{"formula": "pristine Cu(111)", "case": "reaction HfCp(NMe2)3 → Hf(C5H5)(NMe2)2* + NMe2* (HfCp(NMe2)3 = (cyclopentadienyl)tris(dimethylamido)hafnium) at a full inhibitor layer of acetylacetone (enol) (bound by Hacac → C5H7O2* + ½ H2; 2.7 per nm²), less one molecule per cell,, A = 1.48 nm² per cell", "xc": "r²SCAN+rVV10", "remark": "an unconfirmed saddle; the inhibitors move aside, over an unknown barrier", "reacting Hf···N separation at the transition state [angstrom]": 3.00, "reacting Hf···Cu separation at the transition state [angstrom]": 2.99, "reacting N···Cu separation at the transition state [angstrom]": 1.97}
{"formula": "amorphous SiO2 with 4.1 OH per nm²", "case": "reaction [C2H2N3]* + HfCl4 → Cl* + [C2H2N3]HfCl3 at a full inhibitor layer of 1,2,4-triazole (bound by triazole + OH* → C2H2N3* + H2O; 3.4 per nm²), less one molecule per cell,, 1.45 nm² cell", "xc": "r²SCAN+rVV10", "remark": "one patch of a glass that a learned potential made; the slab has a lower form", "reacting Hf···N separation at the transition state [angstrom]": 2.40, "reacting Cl···Si separation at the transition state [angstrom]": 2.13, "reacting Hf···Cl separation at the transition state [angstrom]": 2.73, "reacting N···Si separation at the transition state [angstrom]": 2.65}
{"formula": "pristine Ru(0001)", "case": "reaction Hf(NMe2)4 → Hf(NMe2)3* + NMe2* (Hf(NMe2)4 = tetrakis(dimethylamido)hafnium) at a full inhibitor layer of benzaldehyde (bound by benzaldehyde → C7H5O* + ½ H2; 2.5 per nm²), less one molecule per cell,, A = 1.57 nm² per cell", "xc": "r²SCAN+rVV10", "remark": "the inhibitors move aside, over an unknown barrier", "reacting Hf···N separation at the transition state [angstrom]": 3.39, "reacting Hf···Ru separation at the transition state [angstrom]": 4.88, "reacting N···Ru separation at the transition state [angstrom]": 2.12}
{"formula": "amorphous Si3N4 with 4.3 NH2 and 4.3 NH per 100 Å² of surface", "case": "reaction N-H* + HfCl4 → N-HfCl3* + HCl at a full inhibitor layer of methanesulfonic acid (bound by MeSO3H + NH2* → CH3SO3* + NH3; 3.4 per nm²), A = 1.16 nm² per cell", "xc": "r²SCAN+rVV10", "remark": "one patch of a glass that a learned potential made; the slab has a lower form", "reacting Hf···N separation at the transition state [angstrom]": 2.13, "min of the two reacting N-H distances at the TS [angstrom]": 1.38, "TS N···H distance, longer reacting contact [angstrom]": 5.80, "reacting Hf···Cl separation at the transition state [angstrom]": 3.06, "reacting H···Cl separation at the transition state [angstrom]": 1.52}
{"formula": "pristine W(110)", "case": "reaction [C7H18NSi]* + Hf(NMe2)4 → NMe2* + [C7H18NSi]Hf(NMe2)3* (Hf(NMe2)4 = tetrakis(dimethylamido)hafnium) at a full inhibitor layer of (diethylamino)trimethylsilane (bound by SiMe3(NEt2) → SiC7H18N* + ½ H2; 2.0 per nm²), A = 1.48 nm² per cell", "xc": "r²SCAN+rVV10", "remark": "an unconfirmed saddle", "min of the two reacting Hf-N distances at the TS [angstrom]": 2.55, "TS Hf···N distance, longer reacting contact [angstrom]": 2.79, "reacting N···W separation at the transition state [angstrom]": 2.52}
{"formula": "pristine Co(0001)", "case": "reaction Hf(NMe2)4 → Hf(NMe2)3* + NMe2* (Hf(NMe2)4 = tetrakis(dimethylamido)hafnium) at a full inhibitor layer of (dimethylamino)trimethylsilane (bound by SiMe3(NMe2) → SiC5H14N* + ½ H2; 2.0 per nm²), less one molecule per cell,, A = 1.47 nm² per cell", "xc": "r²SCAN+rVV10", "remark": "an unconfirmed saddle; the inhibitors move aside, over an unknown barrier", "reacting Hf···N separation at the transition state [angstrom]": 3.46, "reacting Hf···Co separation at the transition state [angstrom]": 2.55, "reacting N···Co separation at the transition state [angstrom]": 1.87}